We ran PET-OMat-S (machine-learned potential) on the neutral Cl vacancy (site 2 of 3) in Ca6PBiCl6 (P4/mmm) (relative to the pure elements, supercell of 28 atoms) and found that its E_form is 4.35 eV.
We ran DFT (r2SCAN) on the neutral Si vacancy (site 2 of 2) in SnSi3O8 (Cmmm) (relative to the pure elements, supercell of 24 atoms) and found that its E_form is 14.06 eV.
When the neutral Se vacancy in Cd4TeSe3 (P-43m) (relative to the pure elements, supercell of 32 atoms) is calculated with DFT-PBEsol, the E_form is 2.64 eV.
We ran DFT-PBEsol on a neutral As antisite on the P site in In3P2As (Imm2) (relative to the pure elements, supercell of 30 atoms) and found that its E_form is 0.05 eV.
When the neutral Mg vacancy in MgCdSn2O6 (R3) (relative to the pure elements, supercell of 40 atoms) is calculated with PET-OMat-S (machine-learned potential), the E_form is 8.67 eV.
When the neutral O vacancy (next to 1 Al) in In2GaAlO6 (P-6m2) (relative to the pure elements, supercell of 30 atoms) is calculated with DFT-PBEsol (remark: doubtful: it includes the strain energy of another functional's geometry), the E_form is 4.73 eV.
We ran DFT-PBE on a neutral C interstitial in cubic Nb3Sn (tin-rich, 32 atoms/cell) and found that its E_form is 0.93 eV.
We ran DFT-PBEsol on the neutral Si vacancy (next to 2 Si, 3 Ti and 4 Zr) in ZrTiSi2 (Pmn21) (relative to the pure elements, supercell of 32 atoms) and found that its E_form is 3.05 eV.
We ran DFT-PBE on the neutral Cd vacancy (next to 3 S and 1 Se) in Cd2SSe (P3m1) (relative to the pure elements, supercell of 36 atoms) (remark: doubtful: it includes the strain energy of another functional's geometry) and found that its E_form is 3.35 eV.
We ran AM05 on a neutral Nb antisite on the P site in NbP (I41md) (in-plane strain: +1% biaxial, plane: (001), cell size: 36 atoms, μ_P at the P-rich limit) (remark: doubtful: it includes the strain energy of another functional's geometry) and found that its E_form is 6.75 eV.
We ran DFT-PBEsol on the neutral C vacancy (site 5 of 5) in TiSi4C5 (R3m) (relative to the pure elements, supercell of 40 atoms) and found that its E_form is 3.35 eV.
We ran LAK on a neutral Ga antisite on the Al site in GaAlN2 (P3m1) (36-atom supercell at -2% equibiaxial strain parallel to (0001), pure elements as reservoirs) (remark: doubtful: it includes the strain energy of another functional's geometry) and found that its E_form is 1.94 eV.